According to DFT-HSE06, an Y$_{6}$CuSe$_{3}$S$_{2}$(010) slab [#12] (11.9 Å film) has a density of states within about 0.2 eV of the Fermi level of 0.224 states/eV per atom.
According to DFT-HSE06, the (001) surface of AuSn4Sb [C2/c] (5.9 Å film) has a density of states within about 0.2 eV of the Fermi level of 0.311 states/eV per atom.
According to PET-OMat-S (machine-learned potential), Hf$_{2}$NbVN$_{4}$ [#8] has an energy of formation of -1.43 eV per atom.
At the EV93 level, $\mathrm{Be_{Cu}}$ (5-fold site) in alpha-Cu$_{3}$V$_{2}$O$_{8}$ (1 in 6) (remark: doubtful: the moment doesn't fit the electron count, so bands are partly filled on this k-mesh) shows a net spin moment of the cell of 3.741 μB and a largest spin moment on one atom of 0.608 μB.
At the DFT-PBEsol level, a neutral Pt vacancy (next to 6 Co, 2 Ni and 4 Pt) in Co5Pt6Ni [Immm] (36-atom cell) shows a density of states within about 0.4 eV of the Fermi level of 1.248 states/eV per atom, a spin polarisation near the Fermi level of -52.31 %, a net spin moment of the cell of 35.94 μB and a largest spin moment on one atom of 1.911 μB.
According to DFT-r2SCAN, neutral $\mathrm{Mg_{Cu}}$ in MgCu$_{2}$In [#194] (32-atom cell, from the pure elements) has a defect formation energy of 0.44 eV.
At the PBEsol+DMFT level, CoPd$_{4}$ [#12] shows a largest lasting moment of a d shell in the paramagnet of 1.879 μB, a largest instantaneous moment of a d shell of 2.055 μB and a mass enhancement of the quasiparticles of 3.097.
According to DFT-r2SCAN, Sc$_{7}$NiI$_{12}$ [#148] has a lattice constant a of 15.05 Å and a lattice constant c of 10.21 Å.